Computed values

| formula | space group | theory | average Sr Bader charge [e] | average Zn Bader charge [e] | average Al Bader charge [e] | average Ge Bader charge [e] |
|---|---|---|---|---|---|---|
| tetragonal AlZn3Sr2Ge4 | P-4m2, tetragonal | r2SCAN | 1.39 | 0.05 | 1.43 | -1.09 |